Calculated properties

r2SCAN meta-GGA gives an O atom (bonded to 1 In and 2 Ga; 3.03 Å from the defect) at an O vacancy holding one H (charge -1; as H on metal; the missing O was bonded to 1 In and 2 Ga; nearest metals Ga at 1.6 Å, Ga at 1.8 Å, In at 2.3 Å, Zn at 3.2 Å and Zn at 3.2 Å) in InGaZnO4 in a low-density amorphous state at 4.75 g/cm³ (remark: not checked against measurements; a learned potential made the glass; metals trap two of the electrons, and in HSE06 such forms are almost never as stable as charge +1; without the cell's charged background, about 0.2 eV higher per unit of positive charge; with the core hole its sign may differ) an initial-state O 1s core-level shift (CLS) from the mean O binding energy in the defect-free film of 0.56 eV and a ΔE_B(O 1s, initial state) with respect to the same site in the defect-free cell of 0.05 eV.